Calculated properties

Formula	Case	Theory	Remark	Result
H/Si(110) (H-capped everywhere but the reacting site)	those unreacted Si-H bonds that were held in place (9 per cell) around the step SnH4(g) → SnH3* + H* (at two bonded surface atoms (bare Si and bare Si)), simulation cell of 1.3 nm²	finite-field PBEsol	not checked against measurements; the product may have lower forms; each bond is taken as a local mode	summed infrared intensity of their stretches (after the step, field normal to the surface) 51 km/mol
interstitial H near the HfO₂/GaN(0001) interface	0.1 Å into GaN from interface 2, N face (0001̄) of GaN against HfO₂, bonded to 1 N at charge +1 and to 2 Hf at charge -1	HSE	one site in one model; a metastable level; the H stays a proton, with its electrons on the stack's own atoms; this method missed its lab check; includes rebonding	vertical level above valence band of GaN (charge -1 to 0) -0.14 eV; relaxation energy after the vertical transition (charge -1 to 0) 2.14 eV; mass-weighted displacement ΔQ between the charge states (0/-1) 8.0 amu^½ Å